Crystal	Space group	Method	C44 [GPa]	Poisson's ratio (Voigt–Reuss–Hill average)	Polycrystalline longitudinal sound velocity [km/s]	vt (polycrystal) [km/s]	ΘD (elastic) [K]
Be₃HgS₄	P-43m, cubic	GGA-PBEsol	48.35	0.299	5.606	3.002	390.9
Zr₆CBi	R-3, rhombohedral	SevenNet-0 (machine-learned potential)	14.26	0.399	3.729	1.528	184.1